First-principles data

MoNbS4 (space group Cm)
functional: r2SCAN+D3(BJ)
unit cell dimension a: 12.16 Å
b-axis lattice constant: 3.263 Å
lattice constant c: 5.655 Å

rhombohedral Sb (space group R-3m)
functional: PBE+D3(BJ)
remark: doubtful
density of states within about 0.2 eV of the Fermi energy: 0.075 states/eV per atom

Hf3ZrO8 (space group Amm2), neutral Hf interstitial, 24-atom cell, from the pure elements
functional: GGA-PBEsol
remark: doubtful
energy of formation: 4.23 eV

Ni2ScLuSb2 (space group R3m), neutral Vac_Lu, 24-atom cell, μ_i = μ_i(pure element)
functional: MACE-MPA-0 (machine-learned potential)
energy of formation: 3.38 eV

AlNi6Ti (space group P4/mmm), neutral Ti_Al, 32 atoms per supercell
functional: GGA-PBE
remark: doubtful
density of states within about 0.4 eV of the Fermi energy: 0.487 states/eV per atom

PdRb2C2 (space group P-3m1)
functional: LDA
remark: doubtful: it includes the strain energy of another functional's geometry
ΔH_f: 0.10 eV per atom

Bi2Te3 (space group R-3m), sheet, 2 layers
functional: PBE+D3(BJ)
mean distance to the closest neighbouring atom: 3.096 Å
distance between the outermost atomic planes: 17.67 Å
average layer spacing d_avg: 10.13 Å

Mo2W5 (space group Fmmm), (100) slab, thickness t = 6.4 Å
functional: r²SCAN
remark: doubtful
density of states within about 0.2 eV of the Fermi energy: 0.749 states/eV per atom

Bi3SbTe6, neutral Vac_Te (site 1 of 6) in a sheet, 20-atom cell, μ_i = μ_i(pure element)
functional: PET-OMat-S (machine-learned potential)
energy of formation: 1.38 eV

InAlN2 (space group P3m1)
functional: HSE06@PBE
calculated band gap: 1.94 eV
measured: Al0.5In0.5N (alloy, wurtzite, P63mc): optical gap 2.56 eV (film, sputtered on sapphire, degenerate n-type 10^20-10^21 cm-3, Burstein-Moss shifted)

BaSrCoMnO5 (space group Pmmm)
functional: HSE
calculated band gap: 0.00 eV

LaIrSi3 (space group I4mm), neutral Si vacancy (5-fold site), 25-atom cell
functional: GGA-PBE
density of states within about 0.4 eV of the Fermi energy: 0.330 states/eV per atom

WO2, (100) film, thickness ≈ 10 Å, Se substituted for the outermost O
functional: GGA-PBEsol
density of states within about 0.2 eV of the Fermi energy: 0.448 states/eV per atom

TiSiO4 (space group I41md)
functional: revPBE
remark: doubtful: it includes the strain energy of another functional's geometry
ΔH_f: -2.58 eV per atom

SnIn4 (space group C2/m), (010) slab, thickness t = 7.1 Å
functional: PW91
density of states within about 0.2 eV of the Fermi energy: 0.601 states/eV per atom

NiP (space group Pbca), (010) slab, thickness t = 10.3 Å
functional: GGA-PBEsol
work function Φ: 5.13 eV